Simulation summary

gas-phase reaction Y(NHMe)3 → YH(NHMe)2 + HN=CH2; transition-state theory on r²SCAN-D4//PBE0-D3(BJ) (remark: not checked against measurements; the saddle lies below the separated products); log10 of the high-pressure-limit rate constant in s⁻¹ at 200 °C -5.2; log10 of the high-pressure-limit rate constant in s⁻¹ at 300 °C -1.1; log10 of the high-pressure-limit rate constant in s⁻¹ at 400 °C 1.7
the gas-phase reaction W(NtBu)2(OtBu)2 → W(NtBu)2(OH)(OtBu) + Me2C=CH2; transition-state theory on ωB97M-V (remark: not checked against measurements); log10 of the high-pressure-limit rate constant in s⁻¹ at 200 °C -10.3; log10 of the high-pressure-limit rate constant in s⁻¹ at 300 °C -6.0; log10 of the high-pressure-limit rate constant in s⁻¹ at 400 °C -3.0
gas-phase reaction SnCl3(NHEt) → SnHCl3 + HN=CHMe; transition-state theory on ωB97M(2)//PBE0-D3(BJ) (remark: not checked against measurements); log10 of the high-pressure-limit rate constant in s⁻¹ at 200 °C -12.6; log10 of the high-pressure-limit rate constant in s⁻¹ at 300 °C -8.1; log10 of the high-pressure-limit rate constant in s⁻¹ at 400 °C -4.9
gas-phase reaction SiMe2(NMe2)2 → SiHMe2(NMe2) + MeN=CH2; transition-state theory on r²SCAN-D4//PBE0-D3(BJ) (remark: not checked against measurements); log10 of the high-pressure-limit rate constant in s⁻¹ at 200 °C -21.3; log10 of the high-pressure-limit rate constant in s⁻¹ at 300 °C -15.3; log10 of the high-pressure-limit rate constant in s⁻¹ at 400 °C -11.1
gas-phase reaction AlMe2(NEt2) → AlHMe2 + EtN=CHMe; transition-state theory on CCSD(T)//PBE0-D3(BJ) (remark: not checked against measurements; the saddle lies below the separated products); log10 of the high-pressure-limit rate constant in s⁻¹ at 200 °C -3.4; log10 of the high-pressure-limit rate constant in s⁻¹ at 300 °C -0.5; log10 of the high-pressure-limit rate constant in s⁻¹ at 400 °C 1.6
gas-phase reaction Ge(OMe)2 → GeH(OMe) + HCHO; transition-state theory on PBE0-D3(BJ) (remark: not checked against measurements; the saddle lies below the separated products); log10 of the high-pressure-limit rate constant in s⁻¹ at 200 °C -5.8; log10 of the high-pressure-limit rate constant in s⁻¹ at 300 °C -2.4; log10 of the high-pressure-limit rate constant in s⁻¹ at 400 °C 0.0
gas-phase reaction SiH3(OSiH3) → SiH2 + SiH3(OH); transition-state theory on ωB97M(2)//PBE0-D3(BJ) (remark: not checked against measurements); log10 of the high-pressure-limit rate constant in s⁻¹ at 200 °C -24.2; log10 of the high-pressure-limit rate constant in s⁻¹ at 300 °C -17.5; log10 of the high-pressure-limit rate constant in s⁻¹ at 400 °C -12.8
gas-phase reaction Zr(OMe)3(OtBu) → Zr(OH)(OMe)3 + Me2C=CH2; transition-state theory on ωB97M(2)//PBE0-D3(BJ) (remark: not checked against measurements); log10 of the high-pressure-limit rate constant in s⁻¹ at 200 °C -14.9; log10 of the high-pressure-limit rate constant in s⁻¹ at 300 °C -9.9; log10 of the high-pressure-limit rate constant in s⁻¹ at 400 °C -6.4
gas-phase reaction SnH3I → SnH2 + HI; transition-state theory on ωB97M(2)//PBE0-D3(BJ) (remark: not checked against measurements); log10 of the high-pressure-limit rate constant in s⁻¹ at 200 °C -7.2; log10 of the high-pressure-limit rate constant in s⁻¹ at 300 °C -3.5; log10 of the high-pressure-limit rate constant in s⁻¹ at 400 °C -0.9
gas-phase reaction ZnH(OiPr) → ZnH2 + Me2CO; transition-state theory on PBE0-D3(BJ) (remark: not checked against measurements); log10 of the high-pressure-limit rate constant in s⁻¹ at 200 °C -1.1; log10 of the high-pressure-limit rate constant in s⁻¹ at 300 °C 1.5; log10 of the high-pressure-limit rate constant in s⁻¹ at 400 °C 3.3
gas-phase reaction WO2(OiPr)2 → WO2H(OiPr) + Me2CO; transition-state theory on r²SCAN-D4//PBE0-D3(BJ) (remark: not checked against measurements; the saddle lies below the separated products); log10 of the high-pressure-limit rate constant in s⁻¹ at 200 °C -6.2; log10 of the high-pressure-limit rate constant in s⁻¹ at 300 °C -2.7; log10 of the high-pressure-limit rate constant in s⁻¹ at 400 °C -0.3
gas-phase reaction GeMe3(OMe) → GeHMe3 + HCHO; transition-state theory on ωB97M(2)//PBE0-D3(BJ) (remark: not checked against measurements); log10 of the high-pressure-limit rate constant in s⁻¹ at 200 °C -17.5; log10 of the high-pressure-limit rate constant in s⁻¹ at 300 °C -12.2; log10 of the high-pressure-limit rate constant in s⁻¹ at 400 °C -8.4
gas-phase reaction Sr(OtBu)2 → Sr(OH)(OtBu) + Me2C=CH2; transition-state theory on ωB97M(2)//PBE0-D3(BJ) (remark: not checked against measurements); log10 of the high-pressure-limit rate constant in s⁻¹ at 200 °C -15.7; log10 of the high-pressure-limit rate constant in s⁻¹ at 300 °C -10.7; log10 of the high-pressure-limit rate constant in s⁻¹ at 400 °C -7.1
the gas-phase reaction SiHCl3 → SiCl2 + HCl; transition-state theory on PBE0-D3(BJ) (remark: not checked against measurements); log10 of the high-pressure-limit rate constant in s⁻¹ at 200 °C -16.1; log10 of the high-pressure-limit rate constant in s⁻¹ at 300 °C -10.8; log10 of the high-pressure-limit rate constant in s⁻¹ at 400 °C -7.1
the gas-phase reaction B(nPr)Cl2 → BHCl2 + propene; transition-state theory on ωB97M-V//PBE0-D3(BJ) (remark: not checked against measurements); log10 of the high-pressure-limit rate constant in s⁻¹ at 200 °C -4.7; log10 of the high-pressure-limit rate constant in s⁻¹ at 300 °C -1.6; log10 of the high-pressure-limit rate constant in s⁻¹ at 400 °C 0.6
the gas-phase reaction GaMe2(NHiPr) → GaHMe2 + HN=CMe2; transition-state theory on ωB97M-V//PBE0-D3(BJ) (remark: not checked against measurements); log10 of the high-pressure-limit rate constant in s⁻¹ at 200 °C -2.8; log10 of the high-pressure-limit rate constant in s⁻¹ at 300 °C 0.1; log10 of the high-pressure-limit rate constant in s⁻¹ at 400 °C 2.1
the gas-phase reaction TeH(iPr) → TeH2 + propene; transition-state theory on ωB97M-V//PBE0-D3(BJ) (remark: not checked against measurements; spin-contaminated); log10 of the high-pressure-limit rate constant in s⁻¹ at 200 °C -8.4; log10 of the high-pressure-limit rate constant in s⁻¹ at 300 °C -4.4; log10 of the high-pressure-limit rate constant in s⁻¹ at 400 °C -1.6
the gas-phase reaction HfCpEt3 → HfCpHEt2 + C2H4; transition-state theory on PBE0-D3(BJ)//ωB97M-V (remark: not checked against measurements; the saddle lies below the separated products); log10 of the high-pressure-limit rate constant in s⁻¹ at 200 °C -1.7; log10 of the high-pressure-limit rate constant in s⁻¹ at 300 °C 0.7; log10 of the high-pressure-limit rate constant in s⁻¹ at 400 °C 2.5
gas-phase reaction LaEt3 → LaHEt2 + C2H4; transition-state theory on r²SCAN-D4//PBE0-D3(BJ) (remark: not checked against measurements; the saddle lies below the separated products); log10 of the high-pressure-limit rate constant in s⁻¹ at 200 °C 3.8; log10 of the high-pressure-limit rate constant in s⁻¹ at 300 °C 5.5; log10 of the high-pressure-limit rate constant in s⁻¹ at 400 °C 6.8
gas-phase reaction Ta(NtBu)(NEtMe)3 → Ta(NtBu)H(NEtMe)2 + MeN=CHMe; transition-state theory on ωB97M-V//PBE0-D3(BJ) (remark: not checked against measurements); log10 of the high-pressure-limit rate constant in s⁻¹ at 200 °C -7.4; log10 of the high-pressure-limit rate constant in s⁻¹ at 300 °C -3.8; log10 of the high-pressure-limit rate constant in s⁻¹ at 400 °C -1.2
the gas-phase reaction GeH3(OiPr) → GeH4 + Me2CO; transition-state theory on PBE0-D3(BJ) (remark: not checked against measurements); log10 of the high-pressure-limit rate constant in s⁻¹ at 200 °C -14.6; log10 of the high-pressure-limit rate constant in s⁻¹ at 300 °C -9.8; log10 of the high-pressure-limit rate constant in s⁻¹ at 400 °C -6.4
gas-phase reaction Mo(O)HBr2 → MoOBr + HBr; transition-state theory on PBE0-D3(BJ) (remark: not checked against measurements; the saddle lies below the separated products; the products need a change of spin); log10 of the high-pressure-limit rate constant in s⁻¹ at 200 °C -11.1; log10 of the high-pressure-limit rate constant in s⁻¹ at 300 °C -6.7; log10 of the high-pressure-limit rate constant in s⁻¹ at 400 °C -3.7
gas-phase reaction Pb(OiPr)2 → Pb(OH)(OiPr) + propene; transition-state theory on CCSD(T)//PBE0-D3(BJ) (remark: not checked against measurements); log10 of the high-pressure-limit rate constant in s⁻¹ at 200 °C -15.0; log10 of the high-pressure-limit rate constant in s⁻¹ at 300 °C -10.0; log10 of the high-pressure-limit rate constant in s⁻¹ at 400 °C -6.5
the gas-phase reaction GaCl2(NHtBu) → GaCl2(NH2) + Me2C=CH2; transition-state theory on r²SCAN-D4//PBE0-D3(BJ) (remark: not checked against measurements); log10 of the high-pressure-limit rate constant in s⁻¹ at 200 °C -15.2; log10 of the high-pressure-limit rate constant in s⁻¹ at 300 °C -10.1; log10 of the high-pressure-limit rate constant in s⁻¹ at 400 °C -6.6
gas-phase reaction GaEt3 → GaHEt2 + C2H4; transition-state theory on ωB97M(2)//PBE0-D3(BJ) (remark: not checked against measurements); log10 of the high-pressure-limit rate constant in s⁻¹ at 200 °C -3.6; log10 of the high-pressure-limit rate constant in s⁻¹ at 300 °C -0.7; log10 of the high-pressure-limit rate constant in s⁻¹ at 400 °C 1.4
gas-phase reaction NbH(OEt)4 → Nb(OEt)3 + EtOH; transition-state theory on r²SCAN-D4//PBE0-D3(BJ) (remark: not checked against measurements; the saddle lies below the separated products); log10 of the high-pressure-limit rate constant in s⁻¹ at 200 °C -9.1; log10 of the high-pressure-limit rate constant in s⁻¹ at 300 °C -5.1; log10 of the high-pressure-limit rate constant in s⁻¹ at 400 °C -2.3
gas-phase reaction GeEt4 → GeHEt3 + C2H4; transition-state theory on PBE0-D3(BJ) (remark: not checked against measurements); log10 of the high-pressure-limit rate constant in s⁻¹ at 200 °C -26.6; log10 of the high-pressure-limit rate constant in s⁻¹ at 300 °C -19.5; log10 of the high-pressure-limit rate constant in s⁻¹ at 400 °C -14.4
the gas-phase reaction Zr(NMe2)3(NEtMe) → ZrH(NMe2)3 + MeN=CHMe; transition-state theory on CCSD(T)//PBE0-D3(BJ) (remark: not checked against measurements; the saddle lies below the separated products); log10 of the high-pressure-limit rate constant in s⁻¹ at 200 °C -4.9; log10 of the high-pressure-limit rate constant in s⁻¹ at 300 °C -1.7; log10 of the high-pressure-limit rate constant in s⁻¹ at 400 °C 0.5
gas-phase reaction InMe2(nBu) → InHMe2 + C4H8, C4H8: 1-butene; transition-state theory on PBE0-D3(BJ) (remark: not checked against measurements); log10 of the high-pressure-limit rate constant in s⁻¹ at 200 °C -3.1; log10 of the high-pressure-limit rate constant in s⁻¹ at 300 °C -0.4; log10 of the high-pressure-limit rate constant in s⁻¹ at 400 °C 1.6
gas-phase reaction V(NtBu)(NMe2)3 → V(NtBu)H(NMe2)2 + MeN=CH2; transition-state theory on ωB97M(2)//PBE0-D3(BJ) (remark: not checked against measurements); log10 of the high-pressure-limit rate constant in s⁻¹ at 200 °C -7.6; log10 of the high-pressure-limit rate constant in s⁻¹ at 300 °C -4.0; log10 of the high-pressure-limit rate constant in s⁻¹ at 400 °C -1.5
gas-phase reaction Ti(tBu)(OMe)3 → TiH(OMe)3 + Me2C=CH2; transition-state theory on r²SCAN-D4//PBE0-D3(BJ) (remark: not checked against measurements); log10 of the high-pressure-limit rate constant in s⁻¹ at 200 °C -3.1; log10 of the high-pressure-limit rate constant in s⁻¹ at 300 °C -0.2; log10 of the high-pressure-limit rate constant in s⁻¹ at 400 °C 1.8
gas-phase reaction In(NiPr2)3 → In(NHiPr)(NiPr2)2 + propene; transition-state theory on ωB97M(2)//PBE0-D3(BJ) (remark: not checked against measurements); log10 of the high-pressure-limit rate constant in s⁻¹ at 200 °C -14.2; log10 of the high-pressure-limit rate constant in s⁻¹ at 300 °C -9.4; log10 of the high-pressure-limit rate constant in s⁻¹ at 400 °C -6.0